Simulation summary

DFT (LDA) gives SnCdTe2 [No. 129] (at 4 GPa) an atomic volume of 26.7 Å^3/atom.

hybrid DFT (HSE06) predicts that an isolated sheet of Mo2SSe3 (remark: doubtful) has an IP of 6.05 eV.

DFT-PBEsol predicts that Pb2ZnN2 [No. 139] (at 10 GPa) has a unit-cell edge length a of 3.661 Å, a density ρ of 10.72 g/cm^3, a ⟨dNN⟩ of 2.026 Å and a ΔV/V0 of -12.37 %.

hybrid DFT (HSE06) predicts that FeNbO2Se2 [No. 10] (spins ferromagnetic) has a magnetic moment of 0.82 μ_B/atom.